DFT results

With MACE-MPA-0 (machine-learned potential), we obtain for CsKNiF6 [F-43m] a frequency of the lowest Γ-point optical mode (negative values denote imaginary frequencies) of 41.95 cm-1. Calculations on InAlCO [P6_3mc] with r2SCAN yield a frequency of the lowest Γ-point optical mode (negative values denote imaginary frequencies) of 80.28 cm-1.